First-principles data

When half-Heusler NiPbTi is calculated with r2SCAN meta-GGA, the energy above the hull (EAH) is 0.0 meV atom⁻¹, the cohesive energy E_c is 4.35 eV per atom, the calculated density is 9.64 g/cm3 and the ΔH_f (incl. SOC) is -0.300 eV per atom. We ran r2SCAN meta-GGA on HfRh2Sn2 (Pmmn, No. 59) and found that its closest Rh–Sn contact distance is 2.67 Å and its closest Hf–Rh contact distance is 2.70 Å. We ran r2SCAN meta-GGA on Ge2Rh (I4/mcm, No. 140) and found that its Bader volume averaged over Rh sites is 16.3 Å³ and its Bader volume averaged over Ge sites is 15.4 Å³. We ran r²SCAN+rVV10 on AgBrCaTe (R-3m, No. 166) and found that its energy offset between the first and second valence bands is 0.00 eV. We ran r2SCAN meta-GGA on Pd8Ge2As (Immm) and found that its 4d orbital population per Pd atom (occupied states) is 9.3, its normalized first moment of the occupied Pd 4d projected density of states about E_F is -3.10 eV, its 4s orbital population per Ge atom (occupied states) is 1.4, its normalized first moment of the occupied Ge 4s projected density of states about E_F is -9.48 eV, its 4p orbital population per Ge atom (occupied states) is 2.7 and its normalized first moment of the occupied Ge 4p projected density of states about E_F is -4.25 eV. We ran r²SCAN+rVV10 shifted to the HSE06 gap on AuBr2ClCs (I4/mmm, No. 139) and found that its index of refraction at 589 nm for light polarized perpendicular to the c-axis is 1.19 and its refractive index n in the crystallographic c direction at λ = 589 nm is 2.11. We ran r2SCAN meta-GGA on AgPrSn (P6_3mc, No. 186) and found that its unscreened plasma frequency is 1.58 eV, its v_F,rms is 4.29 ×10⁵ m/s, its product of resistivity and mean free path is 103 ×10⁻¹⁶ Ω m², its plasma frequency along the direction where it is lowest is 1.07 eV, its largest intraband plasma frequency is 1.78 eV and its product of bulk resistivity and mean free path (ρ_0λ) along the optimal axis is 85.8 ×10⁻¹⁶ Ω m². When FeGaCl5 (C2/c) is calculated with r²SCAN+U+rVV10, the mean atomic volume is 25.2 A^3/atom. When CoKO8S2 (C2/m, No. 12) is calculated with r²SCAN+U, the electron effective mass along a is 3.0 m_e and the electron effective mass along b is 6.0 m_e. When Rb2Cu(SO4)2·6H2O (P21/c) is calculated with HSE06 hybrid DFT, the computed direct gap E_g^dir is 4.55 eV. We ran r2SCAN meta-GGA on Cu5FeSc6 (Immm, No. 71) and found that its closest Sc–Cu contact distance is 2.75 Å and its closest Sc–Fe contact distance is 2.75 Å. We ran r2SCAN meta-GGA on CaHfNi10 (Pmmm, No. 47) and found that its formation energy is -0.17 eV per atom. When Ag7Pt3 (C2/m, No. 12) is calculated with r2SCAN meta-GGA, the NN Pt–Pt separation is 2.81 Å, the closest Pt–Ag contact distance is 2.83 Å and the NN Ag–Ag separation is 2.85 Å. We ran r2SCAN meta-GGA on LaVN3 (P1) and found that its bulk modulus is 130 GPa. When CuN4Ti8 (C2/m, No. 12) is calculated with r2SCAN meta-GGA, the average Bader charge of Cu is -1.24 e, the average Bader charge of Ti is 1.13 e and the average Bader charge of N is -1.95 e. We ran r2SCAN meta-GGA on ordered Hf0.5Zr2.5Zn2 (P4/mmm, No. 123) and found that its DOS at E_F is 0.56 per eV per atom. When Au7Pt3 (C2/m, No. 12) is calculated with r2SCAN meta-GGA, the mean atomic volume is 16.8 A^3/atom. When Ba5Sb2AsO (Cmc21) is calculated with r²SCAN+rVV10, the magnitude of the As spin magnetic moment with spin-orbit coupling is 0.24 μB. We ran r2SCAN meta-GGA on BaAu5In (R-3m) and found that its average Bader charge of Ba is 1.37 e, its average Bader charge of Au is -0.40 e and its average Bader charge of In is 0.61 e. When Ruddlesden–Popper Br7Cs3Pb2 is calculated with r²SCAN+rVV10, the computed direct gap E_g^dir is 2.31 eV and the computed band gap in the presence of spin-orbit coupling is 1.34 eV. We ran r²SCAN+rVV10 on Cs5I6Tl (C2/m, No. 12) and found that its thallium electric field gradient (V_zz) is 0.53 ×10²¹ V/m² and its asymmetry parameter of the electric field gradient at Tl is 0.26. We ran r2SCAN meta-GGA on AlCaFGe (P4/nmm, No. 129) and found that its energy offset between the first and second valence bands is 0.00 eV. We ran r²SCAN shifted to the HSE06 gap on SmPO4 (P6422) and found that its n(0) is 1.65, its electronic part of the relative permittivity (ε_el) is 2.72, its n at 589 nm is 1.67, its birefringence Δn at long wavelengths is 0.057, its Δn(589 nm) is 0.060 and its Abbe coefficient is 64. When LaN3TaZr (P2_1/m, No. 11) is calculated with HSE06 hybrid DFT, the computed band gap in the presence of spin-orbit coupling is 0.00 eV. We ran r2SCAN meta-GGA on Ge2Mg2Ni3 (Pmma, No. 51) and found that its imaginary part of the interband dielectric function at 3 eV is 10 and its imaginary part of the interband dielectric function at 5 eV is 7.2. We ran r2SCAN meta-GGA on PuScSe2 (R-3m, No. 166) and found that its unscreened plasma frequency is 3.06 eV, its v_F,rms is 2.85 ×10⁵ m/s, its product of resistivity and mean free path is 20.2 ×10⁻¹⁶ Ω m², its plasma frequency along the direction where it is lowest is 2.33 eV, its largest intraband plasma frequency is 3.36 eV and its product of bulk resistivity and mean free path (ρ_0λ) along the optimal axis is 17.1 ×10⁻¹⁶ Ω m². When Nb2PdSn (Immm, No. 71) is calculated with r2SCAN meta-GGA, the real relative permittivity (n² − k²) at 633 nm is 0.02 and the Im(ε) at 633 nm is 22. When Al2Pt2Y (I4/mmm, No. 139) is calculated with r2SCAN meta-GGA (remark: metallic, and in good metals electrons carry most of the heat), the B/G is 4.76, the P-wave velocity V_P is 4.26 km s⁻¹, the shear-wave speed c_s is 1.73 km s⁻¹, the mean sound velocity v_m is 1.95 km s⁻¹, the T_D is 220 K and the minimal lattice thermal conductivity (k_min) is 0.61 W/m-K. We ran r²SCAN+U on FrTiVF6 (Imma) and found that its mean Ti spin magnetic moment including the spin polarization it induces is 1 μB and its mean V spin magnetic moment including the spin polarization it induces is 3 μB. We ran r2SCAN meta-GGA on Sc2Ru2Si2C (C2/m) and found that its bare conduction-electron plasma energy E_p is 3.06 eV, its lowest principal unscreened plasma frequency is 2.66 eV, its lowest plasmon frequency is 18.92 eV, its solar energy absorption of an opaque layer is 49 %, its visible light transmission (VLT) through a 10 nm film is 26 % and its hyperbolic bandwidth is 0.00 eV. We ran r²SCAN shifted to the HSE06 gap on CaFS (I4/mmm, No. 139) and found that its photon energy hν at the 1 per micron onset of direct absorption is 3.95 eV, its computed offset of the absorption onset above the band gap is 0.80 eV, its photon energy hν at the 10 per micron onset of direct absorption is 6.10 eV, its absorption coefficient at 589 nm from direct transitions is 0.00 per μm and its maximum theoretical PV efficiency for a 0.5-micrometer-thick absorber (direct absorption only) is 1.0 %. We ran r2SCAN meta-GGA on Fe2RhIr6 (P-1) and found that its elastic stiffness C44 is 133 GPa, its elastic stiffness C55 is 133 GPa, its elastic stiffness C66 is 160 GPa, its elastic stiffness C14 is 5.0 GPa, its elastic stiffness C15 is 8.7 GPa and its elastic stiffness C16 is -7.6 GPa.